Simulation summary

At the PBEsol, with HSE06's band energies level, tetragonal silver iodide (P4/nmm) (carriers: both) shows a τm (holes) of 13 fs, a magnitude of the Seebeck coefficient at a hole concentration of 10¹⁸ cm⁻³ in that model of 400 uV/K, an acoustic scattering fraction of the p-type resistivity ρac/ρ (nearest 5%) of 0.00 %, a density of states effective mass m*d of holes from HSE06 bands of 0.45 m_e and an ambipolar mobility of 68 cm2/V·s.
According to PBEsol, with HSE06's band energies, 2H-silicon carbide (P63mc) (carriers: both) has a τm (holes) of 94 fs, a magnitude of the Seebeck coefficient at a hole concentration of 10¹⁸ cm⁻³ in that model of 520 uV/K, an acoustic scattering fraction of the p-type resistivity ρac/ρ (nearest 5%) of 50 %, a density of states effective mass m*d of holes from HSE06 bands of 1.66 m_e and an ambipolar mobility of 259 cm2/V·s.